First-principles data

r2SCAN predicts that Pb substituting for Ag in RbKAg2Te2 (P-3m1) (1 in 8) has a substitution energy of 1.2 eV. CAM-B3LYP predicts that a tungsten dopant on an aluminum site (next to 1 N) in Al<sub>6</sub>C<sub>3</sub>N<sub>2</sub> (R-3m) (1 in 24) (remark: doubtful: the k-mesh, or the interpolation on it, may be too coarse) has a net spin magnetization integrated over the cell of 0.000 Bohr magnetons and a maximum local spin moment of 0.000 Bohr magnetons. HISS predicts that the (100) Sc<sub>4</sub>SiPS<sub>2</sub> surface (I-4m2) (10.5 Å film) (remark: doubtful: it includes the strain energy of another functional's geometry) has a surface energy γ of 0.8 J m-2. PET-OMat-S (machine-learned potential) predicts that Se substituting for S (site 2 of 3) in Sr2SiS4 (P21/m) (1 in 16) has a substitution energy of 0.3 eV. SCAN0 predicts that a neutral selenium vacancy (site 1 of 5) in ordered GaTe<sub>0.125</sub>Se<sub>0.625</sub>S<sub>0.25</sub> (P3m1) (48-atom cell) has a theoretical largest E<sub>g</sub> near the Fermi energy of 1.554 eV and a theoretical energy gap between occupied and unoccupied states of 1.554 eV. r2SCAN gives a neutral S vacancy (site 1 of 4) in Pb4SnS4Se (Cm) (30-atom cell, from the pure elements) a defect formation energy of 2.5 eV. LDA predicts that ordered Mg<sub>0.5</sub>Zn<sub>0.5</sub>GaAlO<sub>4</sub> (Imm2) (remark: doubtful) has a directionally averaged hole effective mass (harmonic mean) of 1.960 m_e. PBEsol predicts that the (110) Nb<sub>5</sub>Se<sub>4</sub> surface (I4/m) (13.9 Å film) has a WF of 3.7 eV.